Calculated properties

- ordered Hf2Zr0.5Ti0.5N2O3 (space group #8): r²SCAN minimum distance from N to its nearest neighbors 2.022 Å, longest N–neighbour distance in the first coordination sphere 2.208 Å